{"compound": "L12-ordered AgCu3", "system": "(111) surface plane, 6.4 Å film", "method": "r2SCAN+rVV10", "computed E_gap [eV]": 0.0}